First-principles data

At the HSE06 level, corundum-type indium oxide ([1-100] axis strained uniaxially by -1.5%) (remark: doubtful) shows a directional harmonic mean hole mass ⟨1/m_h*⟩⁻¹ of 1.431 m_e.
According to LDA, MgCuInTe3 (space group Cm) has a directional harmonic mean hole mass ⟨1/m_h*⟩⁻¹ of 0.200 m_e.
According to HSE06+D3(BJ), C5H5NO3S (space group P2_1/c, #14) (at 6 GPa) (remark: doubtful) has a directional harmonic mean hole mass ⟨1/m_h*⟩⁻¹ of 2.279 m_e.
According to HSE06, Cs2SnClBr5 (space group I4mm, #107) (remark: doubtful) has a directional harmonic mean hole mass ⟨1/m_h*⟩⁻¹ of 1.367 m_e.